Within PET-MAD-S 1.6 (machine-learned potential), CdHg$_3$SeS$_2$Te [Cm] is found to have a transverse elastic wave velocity in the polycrystal of 1.330 km/s and a Debye temperature (elastic) of 145.3 K.

MgZn$_5$S$_2$Te$_4$ [Cm] was studied in HISS, where its transverse elastic wave velocity in the polycrystal equals 2.326 km/s and its Debye temperature (elastic) equals 261.4 K.

B$_2$NP [Pmn2$_1$] was studied in PBEsol, where its transverse elastic wave velocity in the polycrystal equals 7.950 km/s and its Debye temperature (elastic) equals 1272 K.

BaSrCu4O4 [I-4m2] was studied in PET-OMAD-S (machine-learned potential), where its transverse elastic wave velocity in the polycrystal equals 2.037 km/s and its Debye temperature (elastic) equals 274.9 K.

Within Stillinger-Weber (force field), monoclinic CdSSeTe2Zn3 [Cm, no. 8] is found to have a transverse elastic wave velocity in the polycrystal of 2.353 km/s and a Debye temperature (elastic) of 264.3 K.

Within HSE06, La$_2$Zn$_2$AlGa [Cm] is found to have a transverse elastic wave velocity in the polycrystal of 2.692 km/s and a Debye temperature (elastic) of 310.6 K.

Li$_4$Al$_4$SiGe$_3$ [P$\bar{4}$3m] was studied in PBEsol, where its transverse elastic wave velocity in the polycrystal equals 4.127 km/s and its Debye temperature (elastic) equals 521.5 K.

Within r2SCAN, FrRuCl6 [R-3] (remark: not the ground state) is found to have a transverse elastic wave velocity in the polycrystal of 1.121 km/s and a Debye temperature (elastic) of 120.5 K.